Task: estimate the RPBE on rescaled r²SCAN geometries result for one additional N atom incorporated in an amorphous W₂N matrix (in one cell, at the most stable site, with nearby atoms W 2.09, W 2.09, W 2.09, W 2.14, W 2.19 Å away, without zero-point energy) (remark: not checked against measurements; the glass itself settled at a site, which makes this unsure; a learned potential made the glass).
Answer: solution energy per atom at the most stable site relative to N₂ gas -0.82 eV

Task: estimate the r²SCAN result for an extra H atom in amorphous Ti60Ni40 (in one cell, at the most stable site, with nearby atoms Ti 1.88, Ti 1.90, Ti 1.92, Ti 1.93 Å away, without zero-point energy) (remark: this method missed its lab check on diffusion barriers; a learned potential made the glass).
Answer: solution energy per atom at the most stable site relative to H₂ gas -0.77 eV

Q: What does r²SCAN give for one additional F atom incorporated in an amorphous W₂N matrix (in one cell, at the most stable site, with nearby atoms W 2.14, W 2.29, N 2.39, W 2.51, W 2.61, W 2.70 Å away, without zero-point energy) (remark: not checked against measurements; a cell of the glass isn't fully settled; a most stable site has a host atom moved to another place, and a lower one may have been missed; a learned potential made the glass)?
A: The solution energy per atom at the most stable site relative to F₂ gas is -3.06 eV.

Task: estimate the RPBE on rescaled r²SCAN geometries result for one additional O atom incorporated in an amorphous Ru₇₀Ta₃₀ matrix (in one cell, at the most stable site, with nearby atoms Ta 2.06, Ta 2.07, Ta 2.13, Ru 2.14, Ru 2.23 Å away, without zero-point energy) (remark: not checked against measurements; a learned potential made the glass).
Answer: incorporation energy per atom at the most stable site (triplet O₂ gas reference) -1.81 eV

Q: What does r²SCAN give for one additional H atom incorporated in an amorphous Ta₃₆Si₁₄N₅₀ matrix (in one cell, at the most stable site, with nearby atoms Si 1.63, Ta 1.89, N 2.46 Å away, without zero-point energy) (remark: not checked against measurements; a cell of the glass isn't fully settled; a learned potential made the glass)?
A: The solution energy per atom at the most stable site relative to H₂ gas is -0.21 eV.

Task: estimate the PBEsol on rescaled r²SCAN geometries result for an extra Cl atom in amorphous Ta2N (mean over cells, without zero-point energy) (remark: not checked against measurements; the glass itself settled at a site, which makes this unsure; a most stable site has a host atom moved to another place, and a lower one may have been missed; a cell of the glass isn't fully settled; a learned potential made the glass).
Answer: solution energy per atom at the most stable site relative to Cl₂ gas -0.89 eV

Q: What does RPBE on rescaled r²SCAN geometries give for one additional O atom incorporated in an amorphous MoN matrix (mean over cells, without zero-point energy) (remark: not checked against measurements; a most stable site has a host atom moved to another place, and a lower one may have been missed; a learned potential made the glass)?
A: The incorporation energy per atom at the most stable site (triplet O₂ gas reference) is -2.37 eV.

Q: What does PBEsol on rescaled r²SCAN geometries give for one additional F atom incorporated in an amorphous Ti₃₇Al₂₇C₃₆ matrix (mean over cells, without zero-point energy) (remark: not checked against measurements; a cell of the glass isn't fully settled; the glass itself settled at a site, which makes this unsure; a site's energy may be too low, if the glass itself settled; a most stable site has a host atom moved to another place, and a lower one may have been missed; a learned potential made the glass)?
A: The solution energy per atom at the most stable site relative to F₂ gas is -3.67 eV.

Q: What does PBEsol on rescaled r²SCAN geometries give for one additional F atom incorporated in an amorphous Ti₃₅Si₂₂N₄₃ matrix (in one cell, at the most stable site, with nearby atoms Ti 1.99, Ti 2.10, N 2.69 Å away, without zero-point energy) (remark: not checked against measurements; a learned potential made the glass)?
A: The solution energy per atom at the most stable site relative to F₂ gas is -4.33 eV.

Task: estimate the r²SCAN result for an extra F atom in amorphous TaN (in one cell, at the most stable site, with nearby atoms Ta 2.11, Ta 2.12, Ta 2.49 Å away, without zero-point energy) (remark: not checked against measurements; a learned potential made the glass).
Answer: solution energy per atom at the most stable site relative to F₂ gas -4.12 eV

Q: What does PBEsol on rescaled r²SCAN geometries give for an extra Cl atom in amorphous Ru50Ta50 (in one cell, at the most stable site, with nearby atoms Ta 2.48, Ru 2.49, Ta 2.49, Ta 2.51, Ta 2.59 Å away, without zero-point energy) (remark: not checked against measurements; a learned potential made the glass)?
A: The solution energy per atom at the most stable site relative to Cl₂ gas is 0.62 eV.

Q: What does RPBE on rescaled r²SCAN geometries give for one additional H atom incorporated in an amorphous Ti₃₇Al₂₇C₃₆ matrix (in one cell, at the most stable site, with nearby atoms Ti 1.83, Ti 1.94, Ti 1.99 Å away, without zero-point energy) (remark: not checked against measurements; a learned potential made the glass)?
A: The solution energy per atom at the most stable site relative to H₂ gas is -0.40 eV.

Q: What does r²SCAN give for an extra O atom in amorphous Ru37Ta37N26 (in one cell, at the most stable site, with nearby atoms Ta 1.98, Ta 2.03, Ta 2.03, Ru 2.13 Å away, without zero-point energy) (remark: not checked against measurements; a learned potential made the glass)?
A: The incorporation energy per atom at the most stable site (triplet O₂ gas reference) is -2.99 eV.

Q: What does PBEsol on rescaled r²SCAN geometries give for one additional H atom incorporated in an amorphous TiN matrix (mean over cells, without zero-point energy) (remark: not checked against measurements; a learned potential made the glass)?
A: The solution energy per atom at the most stable site relative to H₂ gas is -0.76 eV.

Task: estimate the RPBE on rescaled r²SCAN geometries result for one additional F atom incorporated in an amorphous Ta₃₆Si₁₄N₅₀ matrix (in one cell, at the most stable site, with nearby atoms Ta 2.05, Ta 2.19, N 2.42 Å away, without zero-point energy) (remark: not checked against measurements; a learned potential made the glass).
Answer: solution energy per atom at the most stable site relative to F₂ gas -3.34 eV

Task: estimate the PBEsol on rescaled r²SCAN geometries result for one additional N atom incorporated in an amorphous Ta₂N matrix (in one cell, at the most stable site, with nearby atoms Ta 2.08, Ta 2.09, Ta 2.10, Ta 2.18, Ta 2.28 Å away, without zero-point energy) (remark: not checked against measurements; a learned potential made the glass).
Answer: solution energy per atom at the most stable site relative to N₂ gas -2.40 eV